Simulation summary

SiMeCl3 adsorbed on amorphous SiO2 with 4.1 OH per nm², not dissociated, surface concentration 0.69E14 cm-2 / rev-vdW-DF2//r²SCAN+rVV10 (remark: the same calculation in r2SCAN+rVV10 missed its lab check; one small patch, and a learned potential made the glass; the surface is metastable, as it has a lower form) / energy of adsorption, negative when adsorption is favorable -0.66 eV